DFT results

HSE06+D3 run on Al₂CuAsSe₂ (I4̄m2, No. 119) finished: calculated band gap = 1.9 eV
r2SCAN run on Mo₃PdPtN (molybdenum palladium platinum nitride) (P2₁3, No. 198) finished: calculated band gap = 0.0 eV
HSE06 run on wurtz-stannite HgCu₂SiSe₄ finished: calculated band gap = 1.1 eV
HSE06 run on Na₂ZnPO₅H (P2₁/c, No. 14) finished: calculated band gap = 5.6 eV